Computed values

At the LAK on r2SCAN geometries level, an O atom (bonded to 3 Ga; 2.92 Å from the defect) at interstitial H (charge +1; as a hydroxyl; nearest metals Ga at 2.5 Å, Ga at 2.6 Å, In at 2.8 Å, Ga at 2.8 Å and Ga at 2.8 Å) in amorphous InGaO_x (In/Ga = 1/5) (remark: such values missed their lab check; a learned potential made the glass; includes a lasting rearrangement of the glass) shows a quadrupole coupling C_Q of ¹⁷O of 5.23 MHz.
According to HSE06 on r2SCAN+rVV10 geometries, Si-doped wurtzite AlN with Si on 6.25% of cation sites and charge-compensating vacancies on 2.08% of cation sites ((0001) film, ε_xx = ε_yy = -3%, single SQS cell (Al44Si3N48), lowest unconstrained switching pathway found, 48 f.u. switched) (remark: not checked against measurements) has a switching barrier of 76.9 meV per formula unit.
According to LDA on r2SCAN+rVV10 geometries, a shorted MFM stack of RuAl(110)/o-Hf0.5Zr0.5O2(001) (Pca21)/RuAl(110) (8 cation planes thick, ordered alloy, CsCl-type RuAl strained to fit the film, abrupt single-domain model, polarization counted from cubic fluorite, with 1/2 O added and 1/2 H added for each outermost cation at its top interface, polarized away from the top interface) (remark: not checked against measurements) has a shift of the top interface's electron barrier from the stoichiometric interface's of 0.00 eV.
According to PBEsol ΔSCF on r2SCAN geometries, a pair made of Cl replacing O and Cl replacing O in cuprite dicopper oxide (charge -2, atom: Cl with 6 Cu at 2.35 to 2.88 Å and 1 O at 2.86 Å, part of the defect) (remark: such values missed their lab check, which had only other elements) has a core-level Cl 2p binding-energy shift (relative to Cl on O's site at charge +1) of -4.21 eV.